Calculated properties

At the DFT (r2SCAN) level, an In atom (neighbours O at 2.05, 2.10, 2.13, 2.18 and 2.28 Å; nearest metal Zn at 3.01 Å; 4.69 Å from the defect) at an O vacancy (charge +1; the missing O was bonded to 3 In and 1 Zn; nearest metals Zn at 1.8 Å, In at 2.2 Å, In at 2.4 Å, In at 2.5 Å and Zn at 3.0 Å) in glassy InGaZnO4 (remark: a learned potential made the glass; this form is never the stable one in HSE06) shows a site-projected s spin magnetisation (PAW sphere) of 0.002 electrons, a p component of the local spin magnetization in the PAW sphere of 0.001 electrons and a d-projected spin population within the atomic PAW sphere of 0.001 electrons.